alpha-Ti (space group P63/mmc) / r2SCAN meta-GGA / ρ_0λ within the basal plane: 13.04 10⁻¹⁶ Ω m² / (ρλ)_c: 10.40 10⁻¹⁶ Ω m²
tetragonal PdAl2 (space group I4/mmm) / DFT (PBEsol) / mean density of states in a window of roughly ±0.2 eV centred on E_F: 0.220 states/eV per atom / mean carrier speed at the Fermi energy: 10.07 10⁵ m/s / energy per atom referenced to the Fm-3m structure: 13.00 meV per atom
trigonal MgYIr2Ge2 (space group P-3m1) / SevenNet-0 (machine-learned potential) / Hill-averaged shear modulus G_H: 34.91 GPa / Hill Young's modulus E_H: 96.09 GPa / stiffness matrix element C11: 209.0 GPa / stiffness matrix element C12: 121.9 GPa / stiffness matrix element C13: 86.66 GPa / stiffness matrix element C33: 171.5 GPa
monoclinic InAuI2 (space group C2/m), under uniaxial strain of +1% in the [100] direction / MACE-MPA-0 (machine-learned potential) / mean atomic volume: 42 Å³/atom
trigonal Ag2B (space group P-3m1) / DFT (PBEsol) / K_0: 133 GPa
orthorhombic Ru3Zn (space group Pmmm) / HISS / mean atomic volume: 13 Å³/atom
rhombohedral SrMg2Cu (space group R3m) / r2SCAN meta-GGA / mean atomic volume: 27 Å³/atom
tetragonal BaSr2Y (space group P4/mmm) / MACE-MPA-0 (machine-learned potential) / ΔH_f: 0.2 eV/atom
trigonal RbLiGeF6 (space group P312) / evGW@r2SCAN / theoretical energy band gap: 12.6 eV
TaTiMo2 (space group C2/m), on the lattice of TaWMo2 / BEEF-vdW / mean density of states in a window of roughly ±0.2 eV centred on E_F: 1.233 states/eV per atom / mean carrier speed at the Fermi energy: 4.210 10⁵ m/s
monoclinic VNO (space group P2_1/c) / DFT-LDA / mean atomic volume: 9 Å³/atom
trigonal HfSnS4 (space group P3m1) / HSE06+D3 / mean atomic volume: 23 Å³/atom
β-Al2TiO5 (space group Cmcm), (100) biaxial strain, ε = +1.5% / HSE06+BSE / binding energy E_bind of the lowest momentum-direct exciton: 0.963 eV / energy of the lowest optically active exciton: 4.033 eV / refractive index at 589 nm including excitonic effects: 2.053; vs measured: unstrained Al2TiO5 (Cmcm): refractive index 2.06 (at 589 nm, greatest principal value)
stannite Cu2ZnGeSe4 (space group I-42m) / DFT-LDA (remark: without LO-TO splitting) / highest phonon wavenumber at q = 0 (without LO–TO splitting): 266 cm⁻¹
cubic Pd2AgZn (space group Fm-3m), 8 GPa / MS2 / theoretical energy band gap: 0.0 eV
hexagonal LiCdP (space group P6_3mc) / PET-OMAD-S (machine-learned potential) / stiffness matrix element C44: 25.50 GPa / isotropic Poisson ratio (VRH): 0.277 / longitudinal wave velocity of the polycrystalline aggregate: 4.595 km s⁻¹ / v_t (polycrystal): 2.553 km s⁻¹ / Debye temperature (elastic): 321.3 K
ZrGaSi (space group P-6m2) / DFT (PBEsol) / mean atomic volume: 17 Å³/atom
tetragonal WPtCu (space group P4/nmm), (110) biaxial strain, ε = +2% / r2SCAN meta-GGA / a: 2.746 Å / unit-cell parameter c: 11.47 Å / theoretical density: 17.02 g/cc / average nearest-neighbor distance: 2.625 Å / shortest W nearest-neighbour distance: 2.712 Å / longest W bond length in the first coordination shell: 2.961 Å
rhombohedral Na3AuSe2 (space group R-3c) / MACE-MPA-0 (machine-learned potential) / ΔH_f: -0.9 eV/atom
trigonal BaZnOTe (space group P3m1) / HSE06 hybrid DFT / ΔH_f: -1.8 eV/atom
tetragonal Ag2InGaS4 (space group I-42m) / PET-OMat-S (machine-learned potential) / average lattice thermal conductivity at 300 K: 1.541 W/(m K) / κ_L (⊥ c, 300 K): 1.675 W/(m K) / c-axis phonon thermal conductivity κ_ph at T = 300 K: 1.272 W/(m K) / κ_l,avg (300 K, no isotope scattering): 1.548 W/(m K)
tetragonal Sc2MgSi2 (space group P4/mbm), same cell size and shape as Sc2AlSi2 / r2SCAN meta-GGA / average nearest-neighbor distance: 2.534 Å / mean bond length between the Mg site and its 4 nearest neighbours: 2.608 Å
monoclinic BaCaN4 (space group C2) / HSE06 hybrid DFT / ΔH_f: -0.3 eV/atom
tetragonal FeCoS2 (space group P-4m2) / SOGGA (remark: doubtful: it includes the strain energy of another functional's geometry) / ΔH_f: -0.6 eV/atom